First-principles data

r²SCAN gives Sn on Si's site next to Zn on Si's site in diamond cubic Si (space group Fd-3m) (charge 0) (remark: such values missed their lab check; one k-point can split like atoms by about 0.3 eV; the frozen core may make Si's shifts 10 to 20% too large) an initial-state Si 2p binding-energy shift from the perfect crystal (mean over 2 atoms 2.8 Å from the defect's centre) of -0.44 eV, an initial-state Si 2p binding-energy shift from the perfect crystal (one atom 2.9 Å from the defect's centre) of -0.61 eV, an initial-state Si 2p binding-energy shift from the perfect crystal (mean over 2 atoms 3.2 Å from the defect's centre) of 0.05 eV, an initial-state Si 2p binding-energy shift from the perfect crystal (one atom 3.3 Å from the defect's centre) of -0.01 eV, an initial-state Si 2p binding-energy shift from the perfect crystal (mean over 3 atoms 4.0 Å from the defect's centre) of -0.14 eV and an initial-state Si 2p binding-energy shift from the perfect crystal (mean over 2 atoms 4.6 Å from the defect's centre) of 0.06 eV.